Calculated properties

crystal	symmetry	system	theory	initial slope of the equibiaxial stress–strain curve [GPa]
CdTe	F4̄3m	isotropic in-plane tensile strain, (100) orientation, out-of-plane lattice spacing optimized	r2SCAN meta-GGA	40